First-principles data

crystal; space group; system; theory; remark; result
pre-reactive complex for the protonolysis reaction In(CH3)(NH2)2 + NH3 → In(NH2)3 + CH4 in the gas phase; -; singlet; ωB97X-D3(BJ); -; "indium–carbon distance for the bond that the reaction cleaves 2.14 angstrom; Mayer bond order of the In–C bond broken in the reaction 1.05; hydrogen–nitrogen distance for the bond that the reaction cleaves 1.01 angstrom; Mayer bond order of the H–N bond broken in the reaction 0.97; In–N distance (bond formed in the reaction) 2.36 angstrom; Mayer bond order of the new In–N bond made by the reaction 0.32"
HfSSe-over-SnS2 heterostructure (Se-Hf-S upward) with a top-layer displacement of 1/6 along the long cell diagonal relative to AbC CaB stacking; -; sites lettered from the bottom, anions in capitals, strained to a common lattice, AbC AbC is at 1/3; r2SCAN+rVV10; not checked against measurements; "total energy relative to the AbC AbC-stacked bilayer 49.72 meV per unit cell; vertical separation between the closest atomic planes of neighboring layers 3.476 angstrom; Δφ (electrostatic potential in vacuum, above minus below) -3.8 mV"
amorphous InGaZnO4 with 6.9 OH per nm²; -; "Zr atom (in Cl2Zr; bonded to 2 Cl, and to 3 O of the surface) of the adsorbed product of the step O-H* + O-ZrCl3* → (O)2ZrCl2* + HCl (earlier: ZrCl4 binds at O-H and loses Cl as HCl), coverage 0.86 per nm²"; PBEsol ΔSCF on r2SCAN+rVV10 geometries; "its lab check passed, but had no case like this; one small patch, and a learned potential made the glass; the surface is metastable, as it has a lower form; its calibration, in a metal, may not carry over; the product may have lower forms; less sure for a transition metal in a compound"; Zr 3d5/2 binding energy (referenced to the vacuum level of the adsorbate-free surface, calibrated to one measured line) 185.54 eV
α-Al2O3; R-3c; C on O's site next to C on O's site, charge 0, spin 1, about C1 symmetry, nucleus: Al with 5 O at 1.87 to 2.02 Å and 1 C at 1.97 Å, 2.78 Å from the atom with the most spin; PBEsol on HSE06 geometries; the isotropic part lacks core polarization; "isotropic hyperfine parameter a for ²⁷Al 97.0 MHz; ²⁷Al anisotropic hyperfine constant b (A∥ = a + 2b) 5.75 MHz"
quartz (O2Si); P3221, no. 154; nearest-neighbor Cu_i–Zr_Si pair, charge +2, spin 1/2, about C1 symmetry, nucleus: Si with 4 O at 1.59 to 1.66 Å, 2.82 Å from the atom with the most spin; DD-PBE0 on HSE06 geometries; the isotropic part lacks core polarization; "Si-29 contact hyperfine constant 2.08 MHz; ²⁹Si dipolar hyperfine coupling T (A∥ = a_iso + 2T) -0.50 MHz"
pristine β-Ga2O3(010); -; "surface Ga atom (bonded to 3 O, and to C of the adsorbate; 0.1 Å above the adsorbate-free surface's top heavy atom) beside reacted ZnEt2 (split into C2H5Zn (on Ga and O) and C2H5 (on Ga)), coverage 0.73 per nm²"; r2SCAN+rVV10; "the surface is metastable, as it has a lower form; other products may be lower"; "shortest Ga-O bond distance 1.86 angstrom; Ga-O bond length (max) 1.90 angstrom; length of the Ga-C bond to the adsorbed species 1.96 angstrom"
m-HfO2; -; nearest-neighbor H_i–La_Hf pair, in its lowest form at each charge; HSE06; not checked against measurements; "formation enthalpy change ΔHf of the defect (q = -2, EF = E_VBM) at -1.5% hydrostatic volumetric strain 313 meV; formation enthalpy change ΔHf of the defect (q = -2, EF = E_VBM) at +1.5% hydrostatic volumetric strain -280 meV; change in defect formation energy at +2% biaxial strain in the (001) plane for charge state -2, with the Fermi level at the VBM -524 meV; formation energy relative to the unstrained crystal at -1% strain under [100] uniaxial stress, charge -2, Fermi energy at the valence band edge 124 meV; formation energy relative to the unstrained crystal at +1% strain under [100] uniaxial stress, charge -2, Fermi energy at the valence band edge -129 meV"
wurtzite ZnO; P63mc; Si on Zn's site next to a vacancy of O, net spin 1 μB at charge +3 and 0 μB at charge +2; HISS; "one charge is never the lowest (negative U); the pair isn't bound at some charges; this method missed its lab check"; "(3+/2+) charge transition level above the VBM 1.85 eV; (3+/2+) charge transition level below the CBM 1.61 eV"